When the band of the Ge-H stretch of GeH bonded to Ge and Si (one mode per cell) at the reacting site after the step GeH3* → GeH* + H2(g) (at the two atoms of one dimer (Ge-GeH3 and Ge-H)) on H/Si(001)-(2×1) (fully covered apart from the reacting sites) (2.4 nm² supercell) is calculated with rev-vdW-DF2 (remark: the product may have lower forms), the band position (harmonic approximation) is 1706 1/cm.
When the band of the rock of CH3 bonded to C (mixed with the rock of CH3 bonded to N; the 2nd highest in wavenumber of 4 such; 4 modes per cell) at the reacting site after the step O-H* + Hf(NEtMe)4 → O-Hf(NEtMe)3* + HNEtMe on a-SiO2 terminated by OH at an areal density of 4.1 nm⁻² (1.5 nm² supercell) is calculated with rev-vdW-DF2 (remark: such values missed their lab check in r2SCAN+rVV10; one small patch, and a learned potential made the glass; the product may have lower forms), the harmonic band position averaged over modes with intensities as weights is 1050 1/cm.